Task: estimate the LAK on r²SCAN geometries result for a Ga atom (bonded to 4 O; 3.39 Å from the defect) at interstitial H (charge -1; as a hydroxyl; nearest metals Ga at 2.4 Å, Zn at 2.6 Å, In at 2.8 Å, Zn at 3.3 Å and Zn at 3.4 Å) in amorphous InGaZnO4 of low density (4.75 g/cm³) (remark: such values missed their lab check; a learned potential made the glass; metals trap two of the electrons, and in HSE06 such forms are almost never as stable as charge +1; includes a lasting rearrangement of the glass).
Answer: ⁷¹Ga NMR quadrupolar coupling parameter C_Q 17.1 MHz